DFT results

## amorphous InGaZnO4 of low density (4.75 g/cm³), Ga atom (bonded to 4 O; 2.95 Å from the defect) at interstitial H (charge -1; as a hydroxyl; nearest metals Ga at 2.4 Å, Zn at 2.7 Å, In at 2.7 Å, In at 2.9 Å and Ga at 2.9 Å)
r²SCAN results
remark: not checked against measurements; a learned potential made the glass; it may ionize in a larger cell; metals trap two of the electrons, and in HSE06 such forms are almost never as stable as charge +1; without the cell's charged background, about 0.2 eV higher per unit of positive charge; with the core hole its sign may differ
initial-state Ga 1s core-level binding energy shift relative to the Ga average in the defect-free film: -0.04 eV
initial-state Ga 1s core-level shift (CLS) from the same atom's binding energy in the pristine structure: -0.19 eV